DFT results

| Formula | Space group | System | Theory | a [Å] | Cell length b [Å] | Cell length c [Å] | Mean dopant-site bond length (CN = 2) [Å] | Relative change in volume per atom [%] |
|---|---|---|---|---|---|---|---|---|
| Ga5P3Se3 | Pm, monoclinic | As_Se defect (2-fold site), 1 out of 9 | r2SCAN | 3.833 | 11.64 | 5.519 | 2.382 | 0.005 |